compound	space group	case	method	ionisation energy [eV]
lithium aluminum diselenide (LiAlSe2)	#122	(110) surface plane, 10.3 Å slab	GGA-PBEsol	6.1
CdO	I4/mcm	(110) surface, 10.8 Å film	r²SCAN	4.9